Computed values

## low-cristobalite SiO2(101) (single-silanol coverage: 4.9 nm⁻²), band of the bend of OH bonded to Si (mixed with the Si-O stretch of OH bonded to Si; motion of the slab's own bonds; the higher in wavenumber of 2 such; one mode per cell) at the reacting site before the step O-MoOCl3* + H2O → O-MoOCl2(OH)* + HCl (earlier: MoOCl4 binds at O-H and loses Cl as HCl), 1.6 nm² cell
rev-vdW-DF2 results
remark: not checked against measurements
I_IR per cell (E ⊥ surface): 100 km/mol